First-principles data

r2SCAN run on vacancy-ordered double perovskite cesium hexachlorohafnate finished: enthalpy of formation = -2.34 eV atom⁻¹
r2SCAN run on Na₂Pt in No. 191 finished: crystallographic density Dx = 7.19 g cm⁻³, E_compound − E_competing phases = 42 meV/atom, cohesive energy (E_coh) = 2.79 eV atom⁻¹, electronic DOS g(EF) = 0.24 per eV per atom
anisotropic Eliashberg theory in PBEsol run on PdSe2 in Pnnm finished: critical temperature within the anisotropic Migdal–Eliashberg formalism = 5.1 K
Boltzmann equation in PET-MAD, on a structure that the potential relaxed and DFT didn't run on LiPbGaF₆ in No. 163, temperature: 300 finished: coherence fraction κC/κL at 300 K (MLIP, BTE) = 29 %, 4ph share of the total scattering rate of heat-carrying phonons at 300 K (phonon BTE with an ML potential) = 11 %, κ-weighted median phonon MFP (MLIP, BTE, 300 K) = 7.3 nm
PBEsol, Reuss's bound at 300 K run on TbScW₂C₃ in No. 8 finished: PBEsol-calculated K_Reuss at 300 K = 170 GPa
r2SCAN run on UHf3C4 in I4/mmm finished: mean atomic volume = 13.2 Å3/atom
r2SCAN run on MgMo₃SeS₃ in No. 2 finished: crystallographic density Dx = 5.39 g cm⁻³, E_compound − E_competing phases = -18 meV/atom, cohesive energy (E_coh) = 4.70 eV atom⁻¹
r2SCAN+rVV10 run on LiLaI₂ in No. 194 finished: enthalpy of formation = -1.26 eV atom⁻¹